Calculated properties

| crystal | space group | case | theory | result |
|---|---|---|---|---|
| ZrSe2 | - | sheet, +1.2% uniaxial strain along a shortest lattice vector | MACE-MPA-0 (machine-learned potential) | strain energy 1.111 meV/atom; 2D uniaxial stress σ (positive in tension) 0.693 N/m |
| SiGe | Imm2, No. 44 | uniaxially strained by -1.6% along [100] | DFT (PBEsol) | strain energy 2.629 meV/atom; longitudinal stress in uniaxial tension (+) or compression (−) -2.420 GPa |
| RbSr₃AsSe₂ | P4/mmm, No. 123 | biaxial ε∥ = -3%, (001) plane | PET-OMat-S (machine-learned potential) | strain energy 14.50 meV/atom; average in-plane stress (tensile positive) -2.258 GPa |
| cubic perovskite LAO | - | uniaxially strained by +1.5% along [111] | DFT (PBEsol) | strain energy 2.664 meV/atom; longitudinal stress in uniaxial tension (+) or compression (−) 5.517 GPa |
| SnSi₅C₆ | P3m1, No. 156 | uniaxially strained by +1% along [0001] | GFN1-xTB (tight binding) | strain energy 1.469 meV/atom; longitudinal stress in uniaxial tension (+) or compression (−) 3.985 GPa |
| MgCd₂S₂Se | P3m1, No. 156 | (112̄0) biaxial strain, ε∥ = -2.4%, ε⊥ = 0 | MACE-MPA-0 (machine-learned potential) | strain energy 10.60 meV/atom; average in-plane stress (tensile positive) -2.800 GPa |
| TaNbCN | R3m, No. 160 | (101̄0) biaxial strain, ε∥ = +2%, ε⊥ = 0 | PET-OMat-S (machine-learned potential) | strain energy 17.61 meV/atom; average in-plane stress (tensile positive) 11.85 GPa |
| Bi₂S₃ (bismuth(III) sulfide) | - | two-dimensional crystal, biaxially strained in plane by +2.4% | SevenNet-0 (machine-learned potential) | strain energy 7.540 meV/atom; average in-plane stress (tensile positive) 1.719 N/m |
| TiTaSi₂ | P6̄m2, No. 187 | +2.25% shear, axes [112̄0] and [0001] | PET-OMAD-S (machine-learned potential) | strain energy 3.594 meV/atom; shear stress τ 3.377 GPa |
| Bi₂Te₃ (bismuth telluride) | - | two-dimensional crystal, biaxially strained in plane by +1% | DFT (PBEsol) | strain energy 1.146 meV/atom; average in-plane stress (tensile positive) 0.688 N/m |
| Pd₂InAl₃ | Fmm2, No. 42 | (100) biaxial strain, ε∥ = +2%, ε⊥ = 0 | MACE-MPA-0 (machine-learned potential) | strain energy 9.423 meV/atom; average in-plane stress (tensile positive) 4.136 GPa |
| K₄PtNi | R3̄m, No. 166 | +2% strain along [11̄00], no Poisson relaxation | PET-OMat-S (machine-learned potential) | strain energy 0.744 meV/atom; longitudinal stress in uniaxial tension (+) or compression (−) 0.307 GPa |
| CePdGa6 | P4/mmm | -2% biaxial strain in the (100) plane | DFT (r2SCAN) | strain energy 7.210 meV/atom; average in-plane stress (tensile positive) -3.082 GPa |
| KMgBi | P4/nmm, No. 129 | +0.75% shear, axes [100] and [001] | PET-OMAD-S (machine-learned potential) | strain energy 0.051 meV/atom; shear stress τ 0.069 GPa |
| Sc₄InN₅ | R3̄m, No. 166 | biaxial ε∥ = +1.5%, (0001) plane | DFT (PBEsol) | strain energy 7.128 meV/atom; average in-plane stress (tensile positive) 6.740 GPa |
| Bi₂TeSe | P3m1, No. 156 | biaxial ε∥ = +1.5%, (0001) plane | PBE+D3(BJ) | strain energy 2.820 meV/atom; average in-plane stress (tensile positive) 1.014 GPa |